{"formula": "InSi6", "sg": "Cmmm", "xc": "DFT (r2SCAN)", "formation energy [eV per atom]": 0.02}
{"formula": "LaCm3Co8", "sg": "P-4m2", "xc": "DFT (r2SCAN)", "computed band gap [eV]": 0.00}
{"formula": "tP4-B2CO", "xc": "DFT (r2SCAN)", "net magnetic moment [μB per atom]": 0.00}
{"formula": "Y2ZnRuO6", "sg": "P2_1/c", "xc": "hybrid DFT (HSE06)", "formation energy [eV per atom]": -2.48}